Simulation summary

| compound | space group | case | functional | remark | result |
|---|---|---|---|---|---|
| MgYAuPb | F-43m | -1% biaxial strain in the (001) plane | AM05 | doubtful | energy relative to the unstrained cell 0.678 meV/atom |
| TiPt3S6Se2 | P3m1 | - | PBE+D3(BJ) | - | theoretical band gap 0.00 eV |
| Nb3MoSe8 | Pmm2 | ε_biax = +1.5% in the (010) plane | PBE | doubtful: the k-mesh, or the interpolation on it, may be too coarse | density of states within about 0.4 eV of the Fermi level 0.625 states/eV per atom |
| Li3Al2 | R-3m | - | PBE | - | resistivity times mean free path, ρλ (along c) 19.01 10⁻¹⁶ Ω m² |
| GaBN2 | P3m1 | - | MACE-MPA-0 (machine-learned potential) | - | shear modulus (Hill average) 109.2 GPa; Young's modulus (Hill average) 283.5 GPa; elastic constant C11 353.7 GPa; elastic constant C12 165.5 GPa; elastic constant C13 123.5 GPa; elastic constant C33 604.5 GPa |
| HfSiC2 | P3m1 | - | PET-OMat-S (machine-learned potential) | - | elastic constant C44 15.34 GPa |
| In3PSb2 | I-4m2 | - | PET-MAD-S 1.6 (machine-learned potential) | - | volume 31.6 Å³/atom |
| Ga5AlN6 | R3 | -1.6% [0001] uniaxial strain | MACE-MPA-0 (machine-learned potential) | - | energy relative to the unstrained cell 3.056 meV/atom; uniaxial stress, positive in tension -5.272 GPa |
| ordered Hf0.5Ti1.5N | Amm2 | ε_biax = +0.5% in the (010) plane | PBE | - | density of states within about 0.2 eV of the Fermi level 0.476 states/eV per atom |
| TiNiCu2Al8 | P422 | - | WC | - | theoretical band gap 0.00 eV |
| Ni4GeSi3 | R3 | -1.5% biaxial strain in the (11-20) plane, other dimensions held | MACE-MPA-0 (machine-learned potential) | - | energy relative to the unstrained cell 6.834 meV/atom; mean in-plane stress, positive in tension -6.548 GPa |
| double perovskite Ba2CaIrO6 | - | +0.8% [001] uniaxial strain | r2SCAN | not the ground state; doubtful | density of states within about 0.2 eV of the Fermi level 0.920 states/eV per atom |
| HfZr5Ti4Si6 | Amm2 | - | PBE | - | volume 17.5 Å³/atom |
| Ca2SrP2O8 | R-3m | - | revTPSS | - | theoretical smallest direct gap 5.725 eV |
| Co3PtSi8 | Cmmm | - | SevenNet-l3i5 (machine-learned potential) | - | volume 13.5 Å³/atom |
| HfZr2GeO8 | Imm2 | - | PBEsol | - | hole mass (harmonic mean over directions) 1.849 m_e |